bare monoclinic ZrO2(-111), Ta atom (in C12H29N3Ta; bonded to 3 N, and to O of the surface) of reacted Ta(NtBu)(NEt2)3 (split into C12H29N3Ta (on O and Zr) and C4H10N (on Zr)), coverage 0.56 per nm²; PBEsol ΔSCF on r2SCAN+rVV10 geometries (remark: not checked against measurements; other products may be lower; less sure for a transition metal in a compound); core-level Ta 4f7/2 binding-energy shift (relative to Ta bonded to 4 N in gaseous Ta(NtBu)(NEt2)3): 1.11 eV
bare θ-TaN(0001), ending in Ta, surface Ta atom (bonded to H and 3 N; level with the adsorbate-free surface's top heavy atom) beside reacted acetic acid (split into C2H3O (on Ta), O (on Ta) and H (on Ta)), coverage 1.12 per nm²; r2SCAN ΔSCF on r2SCAN+rVV10 geometries (remark: its lab check passed, but had no case like this; the surface is metastable, as it has a lower form; other products may be lower); Ta 4f7/2 core-level shift with respect to the substrate line: -0.80 eV; initial-state component of the Ta 4f7/2 binding energy shift with respect to the substrate line: -0.37 eV; screening component of the substrate-referenced tantalum 4f7/2 binding-energy shift: -0.43 eV
hydroxylated α-Al2O3(0001) (15.3 bridging OH/nm²), Ta atom (in Cl3Ta; bonded to 3 Cl, and to 3 O of the surface) of the adsorbed product of the step O-H* + O-TaCl4* → (O)2TaCl3* + HCl (earlier: TaCl5 binds at O-H and loses Cl as HCl), coverage 0.73 per nm²; r2SCAN ΔSCF on r2SCAN+rVV10 geometries (remark: not checked against measurements; the product may have lower forms; less sure for a transition metal in a compound); Ta 4f7/2 core-level shift with respect to Ta bound to 5 Cl atoms in gaseous TaCl5: -3.22 eV; initial-state contribution to the Ta 4f7/2 core-level shift relative to Ta bonded to 5 Cl in gas-phase TaCl5: -2.34 eV; final-state term of ΔBE(Ta 4f7/2) vs. gas-phase TaCl5 (reference Ta bonded to 5 Cl): -0.88 eV
amorphous Ta2O5 with 4.7 OH groups/nm², surface Ta atom (bonded to 6 O; 3.8 Å below the adsorbate-free surface's top heavy atom) beside intact adsorbed HfCl4, coverage 0.79 per nm²; HSE06 ΔSCF on r2SCAN+rVV10 geometries (remark: its lab check passed, but had no case like this; one small patch, and a learned potential made the glass; the surface is metastable, as it has a lower form; less sure for a transition metal in a compound); Ta 4f7/2 core-level shift with respect to the substrate line: -0.14 eV